Ti7Ge in Pm-3, fixed V7Ge cell / HSE06 / lowest zone-center optical phonon frequency (negative if imaginary): -84.33 cm^-1